elementary step CF3CHO* + * → CF3CO* + H* on Ir(211); harmonic transition-state theory on rev-vdW-DF2 (remark: this method missed its lab check on barriers); log10 of the forward rate constant in s⁻¹ (200 °C): 11.4; log10 of the forward rate constant in s⁻¹ (300 °C): 11.7; log10 of the forward rate constant in s⁻¹ (400 °C): 11.9; log10 of the backward rate constant in s⁻¹ (300 °C, per site at unit coverages): 5.7; log10 of the reaction probability per collision from the gas (300 °C): 0.0
elementary step cyclo[C(CHCH)CH(O)CHCHCHCH]* → cyclo[C(CHC)CH(O)CHCHCHCH]* + H* on the Ru(10-11) surface; harmonic transition-state theory on rev-vdW-DF2 (remark: this method missed its lab check on barriers); log10 of the forward rate constant in s⁻¹ (200 °C): 9.5; log10 of the forward rate constant in s⁻¹ (300 °C): 10.2; log10 of the forward rate constant in s⁻¹ (400 °C): 10.7; log10 of the backward rate constant in s⁻¹ (300 °C, per site at unit coverages): 5.7
elementary step CH3CHCH2* + * → CH3CHCH* + H* on Mo(111); harmonic transition-state theory on rev-vdW-DF2 (remark: this method missed its lab check on barriers); log10 of the forward rate constant in s⁻¹ (200 °C): 7.6; log10 of the forward rate constant in s⁻¹ (300 °C): 8.6; log10 of the forward rate constant in s⁻¹ (400 °C): 9.3; log10 of the backward rate constant in s⁻¹ (300 °C, per site at unit coverages): 6.2; log10 of the reaction probability per collision from the gas (300 °C): 0.0
dissociation of adsorbed Rh(cyclo[CH2CHCHCHCHCH]) into Rh* and cyclo[CH2CHCHCHCHCH]* on Rh(111); harmonic transition-state theory on RPBE//rev-vdW-DF2 (remark: DFT didn't follow the whole path); log10 of the forward rate constant in s⁻¹ (200 °C): 5.1; log10 of the forward rate constant in s⁻¹ (300 °C): 6.4; log10 of the forward rate constant in s⁻¹ (400 °C): 7.4; log10 of the backward rate constant in s⁻¹ (300 °C, per site at unit coverages): 7.3